Calculated properties

## Ba2PbSe (space group Cmcm)
r²SCAN+rVV10 results
volume: 38.8 Å³/atom

## MAX-phase GaTa$_{2}$C
r2SCAN meta-GGA results
volume: 14.2 Å³/atom